LiLa₂FeO₆ (No. 148) | DFT-HSE06 | net spin moment 0.00 μB per atom
monocalcium aluminate (No. 14) | DFT-r2SCAN | net spin moment 0.00 μB per atom
YMoF₆ (No. 148) | DFT-r2SCAN | net spin moment 0.00 μB per atom
ScMg2Zn (F-43m) | DFT-r2SCAN | net spin moment 0.00 μB per atom
AgIn₃As₂Te₂ (No. 115) | r2SCAN+rVV10 | net spin moment 0.00 μB per atom
Mn₂FeB₂ (No. 127) | DFT-r2SCAN | net spin moment 1.31 μB per atom
Lu₂Fe₂Cl (No. 194) | DFT-r2SCAN (remark: the magnetic order is undecided) | net spin moment 0.40 μB per atom
Na5GaGe2 (Ibam) | DFT-r2SCAN | net spin moment 0.00 μB per atom